Simulation summary

Nb3Ru (Pm-3n) by r2SCAN → cell volume per atom 17.0 Å^3/atom
Cu2GeHgSe3Te (Cm) by r2SCAN+rVV10 → rms displacement of Se along the a axis at 298 K 0.111 Å, u_rms(Se) along b at 298 K 0.114 Å, root-mean-square displacement of selenium along the c axis at 298 K 0.111 Å
NaCoF3 (Cmcm) by r2SCAN+U → sodium phonon band centre 184 1/cm, cobalt phonon band centre 222 1/cm, fluorine phonon band centre 279 1/cm
As2HLiSr3 (Pnma), temperature: 600 K by r2SCAN → size of cubic forces relative to harmonic forces in per cent for classical thermal motion 25, four-phonon share of heat-carrying phonon scattering in per cent 16, wave-like tunneling share of κ_L in percent 19
B36CCa3Si9 (R3m), n-type carriers by HSE06+SOC → maximum PF/τ at room temperature 5.1 ×10¹⁰ W/(m K² s), maximum PF/τ at 600 K 12 ×10¹⁰ W/(m K² s), maximum PF/τ at 900 K 20 ×10¹⁰ W/(m K² s)
Li2Sn(OH)6·2H2O (P21/c), free holes by HSE06+SOC (remark: The holes are so heavy that they may hop rather than move in bands, which the calculation assumes) → Seebeck coefficient at 600 K and a carrier concentration of 1e+18 cm⁻³ 876 uV/K, Seebeck coefficient at 600 K and a carrier concentration of 1e+19 cm⁻³ 678 uV/K, Seebeck coefficient at 600 K and a carrier concentration of 1e+20 cm⁻³ 480 uV/K, Seebeck coefficient at 600 K and a carrier concentration of 1e+21 cm⁻³ 281 uV/K
Ca2FeO6Pd (C2/m) by r2SCAN+U (remark: has imaginary modes; may be too low, without LO-TO splitting) → maximum phonon wavenumber 654 1/cm
Ba2CoO6Sb (I4/mmm), temperature: 600 K by r2SCAN+U → a-axis lattice thermal conductivity 2.3 W m⁻¹ K⁻¹, b-direction phonon thermal conductivity k_ph 2.3 W m⁻¹ K⁻¹, lattice part of the thermal conductivity along c 3.4 W m⁻¹ K⁻¹
K2CdCr2O8·2H2O (P-1), n-type carriers by HSE06+SOC → Seebeck coefficient at 600 K and a carrier concentration of 1e+18 cm⁻³ -762 uV/K, Seebeck coefficient at 600 K and a carrier concentration of 1e+19 cm⁻³ -564 uV/K, Seebeck coefficient at 600 K and a carrier concentration of 1e+20 cm⁻³ -366 uV/K, Seebeck coefficient at 600 K and a carrier concentration of 1e+21 cm⁻³ -169 uV/K
CsCr5Se8 (C2/m), at 600 K by r2SCAN → κ_lat 1.7 W m⁻¹ K⁻¹, isotopically pure lattice thermal conductivity 1.7 W m⁻¹ K⁻¹, κ_ph with boundary scattering for 100 nm grains 1.4 W m⁻¹ K⁻¹, thermal diffusivity due to phonons 0.95 mm²/s, C_V/V 1.82 MJ/(m³ K), heat-capacity-weighted anharmonic phonon linewidth as a percentage of frequency 2.7
alpha-Al2O4Sr, free holes by HSE06+SOC (remark: The holes are so heavy that they may hop rather than move in bands, which the calculation assumes) → maximum PF/τ at room temperature 4.9 ×10¹⁰ W/(m K² s), maximum PF/τ at 600 K 6.2 ×10¹⁰ W/(m K² s), maximum PF/τ at 900 K 7.1 ×10¹⁰ W/(m K² s)
LaO6Y3 (Ia-3), free holes by HSE06+SOC → maximum PF/τ at room temperature 11 ×10¹⁰ W/(m K² s), maximum PF/τ at 600 K 15 ×10¹⁰ W/(m K² s), maximum PF/τ at 900 K 17 ×10¹⁰ W/(m K² s)
trirutile Fe2O6Te, temperature: 600 K by r2SCAN+U → κ_lat 8.5 W m⁻¹ K⁻¹, isotopically pure lattice thermal conductivity 8.5 W m⁻¹ K⁻¹, κ_ph with boundary scattering for 100 nm grains 6.1 W m⁻¹ K⁻¹, thermal diffusivity due to phonons 2.4 mm²/s, C_V/V 3.51 MJ/(m³ K), heat-capacity-weighted anharmonic phonon linewidth as a percentage of frequency 2.9
Ag3CuS2 (I41/a) by r2SCAN → vibrational free energy F_vib at T = 50 K 23 meV/atom, vibrational free energy F_vib at T = 100 K 14 meV/atom, vibrational free energy F_vib at T = 200 K -17 meV/atom, vibrational free energy F_vib at T = 298 K -59 meV/atom, vibrational free energy F_vib at T = 600 K -230 meV/atom, vibrational free energy F_vib at T = 1000 K -516 meV/atom
Ba2GeTe4 (Ama2) by r2SCAN and r2SCAN+rVV10 → electronic part of the relative permittivity (ε_el) 7.11, ionic dielectric constant ε_ion 5.01, optical index n 2.67, linear birefringence 0.117, sub-gap reflectivity R 0.207, α_e 43.4 Å³ per formula unit
IO3Tl (R3m) by r2SCAN → cell volume per atom 18.6 Å^3/atom
GeN2OSi (Cm) by r2SCAN → NLO coefficient d_powder 1.87 pm/V, largest nonlinear optical coefficient d with fundamental and second harmonic polarised in the same direction 2.78 pm/V, Miller δ 0.118 pm/V
AgB2CuF8 (P-3m1) by HSE06 → electronic part of the relative permittivity (ε_el) 1.97, optical index n 1.40, linear birefringence 0.002, sub-gap reflectivity R 0.028, α_e 9.27 Å³ per formula unit
TiAl3 (I4/mmm) by r2SCAN → ρ_a(300 K) 11 micro-ohm cm, ρ (I ∥ c) at room temperature 28 micro-ohm cm; vs experiment: TiAl3 (phase not stated): resistivity 16.5 μΩ cm (fused sample)
BaNi4O8 (R-3m) by r2SCAN+U → total magnetic moment per atom 0.00 μ_B/atom
NiUO4 (Imma), at 600 K by r2SCAN+U → 50% quantile of the κ_L-weighted phonon frequency distribution 72 1/cm, 90% quantile of the κ_L-weighted phonon frequency distribution 416 1/cm
BLiSi2 (P42/nmc) by r2SCAN → static k value 18.5
TmAuSn (F-43m) by HSE06 → undoped electrical conductivity over relaxation time at room temperature 0.15 ×10¹⁸ per Ω m s, undoped electrical conductivity over relaxation time at 600 K 2.2 ×10¹⁸ per Ω m s, undoped electrical conductivity over relaxation time at 900 K 6.6 ×10¹⁸ per Ω m s
Fe2MgO6Sn (R3), temperature: 600 K by r2SCAN+U → median mean free path Λ of thermal energy carriers 30 nm, median phonon group velocity (heat-carrying modes) 3.8 km s⁻¹, median phonon lifetime (heat-carrying modes) 6.5 ps